DFT results

We ran r2SCAN+rVV10 on CaLa4Y3Se8 (R-3m) and found that its width of the photon-energy range with hyperbolic dispersion is 0.00 eV and its mean imaginary part of the interband dielectric function from 800 to 2500 nm is 5.7.
When AuSn3Se2 (I4/mmm) is calculated with r2SCAN+rVV10, the ħω_p is 5.63 eV, the √⟨v_F²⟩ is 10.6 ×10⁵ m/s, the product of resistivity and mean free path is 17.2 ×10⁻¹⁶ Ω m², the lowest Drude plasma frequency is 5.50 eV, the max. plasma freq. is 5.88 eV and the resistivity scaling figure of merit ρλ for the best axis is 15.6 ×10⁻¹⁶ Ω m².